r2SCAN+rVV10 gives a (112̄0) slab of gold cobalt oxide AuCoO₂ (R3̄m) (4.3 Å thick) a maximum spin magnetic moment on a single atom of 2.645 Bohr magnetons. LDA gives a (112̄0) slab of magnesium cadmium telluride MgCdTe₂ (R3m) (9.2 Å thick) (remark: doubtful: it includes the strain energy of another functional's geometry) a surface energy γ of 0.40 J/m2. r²SCAN predicts that the S_{B} defect in magnesium boride Mg₂B (C2/m) (1 out of 18) has a substitution energy of 0.80 eV. r²SCAN predicts that NiCu₂Al₂ intermetallic (Cm) has a theoretical bandgap energy of 0.00 eV. r²SCAN gives a (110) slab of MgSc₂Ir intermetallic (Fm3̄m) (9.4 Å thick) a N(E) within ~0.2 eV of EF of 0.942 states/eV per atom. SevenNet-l3i5 (machine-learned potential) predicts that the Bᵢ (q = 0) defect in niobium gallium nitride Nb₂GaN (P6₃/mmc) (vs. pure elements, 32 atoms/cell) has an E_form of 0.18 eV. r²SCAN gives the Cl_{O} defect in potassium tantalate (Pm3̄m) (1 out of 24) an average distance from the dopant site to its 2 nearest neighbors of 2.398 angstrom and a per-atom volume change ΔV/V0 of 5.745 %. HSE gives a (101̄0) slab of BaPdAg₂In₄ intermetallic (R3̄m) (4.0 Å thick) a N(E) within ~0.2 eV of EF of 0.530 states/eV per atom. SOGGA predicts that a (112̄0) slab of potassium lanthanum bromide K₃LaBr₆ (R3̄) (8.2 Å thick) (remark: doubtful: it includes the strain energy of another functional's geometry) has a surface energy γ of 0.12 J/m2. PET-OMat-S+D3(BJ) (machine-learned potential) gives a neutral H interstitial in Sn2Ge2SSe7 (Pm) (24-atom cell, from the pure elements) an E_form of -0.09 eV. WC predicts that the V_{As} (q = 0) defect in xenotime-type scandium arsenate (vs. pure elements, 36 atoms/cell) (remark: doubtful: it includes the strain energy of another functional's geometry) has an E_form of 6.83 eV. r2SCAN+SOC predicts that a (110) slab of AuInSn intermetallic (F4̄3m) (9.3 Å thick) has a N(E) within ~0.2 eV of EF of 0.300 states/eV per atom. PET-MAD-S 1.6 (machine-learned potential) predicts that the scandium gallium aluminum nitride ScGa₂AlN₄ (Pm) has a Debye temperature from elastic constants of 620.9 K. r2SCAN+SOC gives a (001) slab of silver telluride Ag₃Te₂ (P4̄2₁m) (5.1 Å thick) a workfunction of 5.18 eV. r²SCAN gives Ta3NbV (C2/m) a lattice parameter a of 13.42 angstrom, a unit-cell edge length b of 4.571 angstrom, a cell length c of 5.641 angstrom and a lattice angle β of the conventional cell of 98.21 degrees. GGA-PBEsol predicts that the In_{Sn} defect (site 1 of 2) in CrPd₁₂Sn₃ intermetallic (P4/mmm) (1 out of 6) has a substitution energy of 0.26 eV. GGA-PBEsol gives YCuIn intermetallic (P6̄2m) a cell volume per atom of 20.3 Å³ per atom. HSE predicts that a neutral Sc-on-Co antisite in ScCoNiGa (F-43m) (32-atom cell) has a N(E) within ~0.4 eV of EF of 0.281 states/eV per atom, a spin polarization near the Fermi level of 44.86 %, a net μ_spin per cell of 8.891 Bohr magnetons and a maximum spin magnetic moment on a single atom of 1.606 Bohr magnetons. MACE-MPA-0 (machine-learned potential) gives Ag₇In₆ intermetallic (R3̄m) a cell volume per atom of 21.5 Å³ per atom. GGA-PBEsol predicts that a (100) slab of barium calcium silicide BaCaSi (Pnma) (16.9 Å thick) (remark: doubtful: the gap is so narrow that the bands may be crossed or inverted) has a theoretical minimum direct band gap of 0.132 eV. r2SCAN+D3(BJ)-ATM predicts that the Sn_{P} defect (site 2 of 2) in Ga₆P₅As (P31m) (1 out of 15) has a substitution energy of 2.42 eV. CAM-B3LYP gives Na substituting for Si in zinc-blende SiGe (F-43m) (1 in 27) (remark: doubtful) a theoretical largest energy gap near the Fermi level of 2.321 eV, a theoretical occupied-unoccupied gap of 2.321 eV and a net μ_spin per cell of 1 Bohr magnetons. Measurements on Si0.5Ge0.5 (alloy, amorphous) find an optical gap of 1.43 eV (film, hydrogenated a-Si,Ge:H, about 50 at.% Ge, magnetron sputtered, Tauc plot). HSE gives a (101) slab of Sc₃PdGa₂ intermetallic (P4/mmm) (12.6 Å thick) a workfunction of 3.44 eV. SG4 predicts that a (100) slab of HfTi₂Ga₂ intermetallic (P4/mbm) (3.6 Å thick) has a N(E) within ~0.2 eV of EF of 1.456 states/eV per atom. PET-OMat-S (machine-learned potential) gives a neutral Ge vacancy (site 3 of 3) in Ge5Se6 (C2/m) (33-atom cell, Ge-rich) an E_form of 0.86 eV. r²SCAN predicts that the Mg_{In} defect (9-fold site) in Ni₂AgIn intermetallic (P6̄m2) (1 out of 9) has a lattice parameter a of 5.046 angstrom, a cell length c of 8.864 angstrom, an average distance from the dopant site to its 9 nearest neighbors of 2.716 angstrom and a per-atom volume change ΔV/V0 of -0.294 %. GGA-PBEsol predicts that a (112̄0) slab of MoRu₄Co intermetallic (P6̄m2) (4.0 Å thick) has a workfunction of 4.42 eV. r2SCAN+D3(BJ) gives a sheet of Bi3Sb3S4Te5 (P1) (1 layer) an average nearest-neighbor distance of 2.822 angstrom, a thickness d from the bottommost to the topmost atom of 7.277 angstrom, a lattice parameter a of 4.163 angstrom and a unit-cell edge length b of 21.62 angstrom. rev-vdW-DF2 gives the Re_{Si} defect in cobalt hafnium silicide Co₂HfSi₂ (I4/mmm) (1 out of 10) (remark: doubtful: it includes the strain energy of another functional's geometry) a substitution energy of 3.08 eV. r²SCAN gives CrAsSe (P2₁3) a cell volume per atom of 19.2 Å³ per atom. GGA-PBEsol predicts that Zr₂RuPd intermetallic (P4/mmm) has a bulk modulus B of 174 GPa. r2SCAN+D3(BJ) predicts that the Cd_{Si} defect in orthorhombic silicon diselenide (1 out of 12) has a lattice parameter a of 5.695 angstrom, a unit-cell edge length b of 9.955 angstrom, a cell length c of 5.928 angstrom, an average distance from the dopant site to its 4 nearest neighbors of 2.629 angstrom and a per-atom volume change ΔV/V0 of -0.106 %.